Q: What does r²SCAN give for interstitial O near the interface of SiO2 on 4H-SiC(1-100) (0.1 Å into the amorphous SiO2 from interface 2, bonded to 3 Si at charge +2, bonded to 2 Si at charge -2) (remark: one site in one model; one charge is only metastable; its rebonding leaves an atom further out short of a bond; the same calculation in HSE06 missed its lab check)?
A: The ε(0/-1) − E_VBM, 4H-SiC is 2.74 eV.